YAgW2O8 in C2/m
functional: r2SCAN
elastic constant (C11): 166 GPa
elastic constant (C12): 75.8 GPa
elastic constant (C13): 87.5 GPa
elastic constant (C22): 173 GPa
elastic constant (C23): 92.9 GPa
elastic constant (C33): 193 GPa

ScHf2Co4Ge4 in No. 71
functional: r2SCAN
nearest neighbours (Co–Ge): 2.37 Å
nearest neighbours (Hf–Ge): 2.76 Å
nearest neighbours (Sc–Ge): 2.76 Å

MnRh5Ir2 in No. 139
functional: r²SCAN + spin-orbit coupling
magnetic anisotropy constant: 0.87 MJ/m³
magnetic anisotropy energy: 0.60 meV per magnetic atom
magnetic anisotropy field: 6.7 T
magnetic hardness parameter: 3.21
bound on the energy product: 21 kJ/m³
spin magnetisation: 0.33 T

TlTiSbO4 in P21/m
functional: r²SCAN+rVV10
electron mass (along b): 0.71 m_e
electron mass (normal to the ab plane): 2.4 m_e
electron mass (along a): 7.2 m_e